- Cu2GeI4 (P-3m1): HSE06 with spin-orbit coupling theoretical VBM–CBM gap 2.0 eV
- SrAgAsO4 (Cmcm): DFT (r2SCAN) shear modulus of elasticity 25 GPa, E-modulus 69 GPa
- Ni4In2RhRuO12 (R3): DFT (r2SCAN) enthalpy of formation -1.2 eV per atom
- CuSn2As3 (Cc, No. 9), (110) surface plane: r2SCAN+rVV10 E_surf 0.8 J/m^2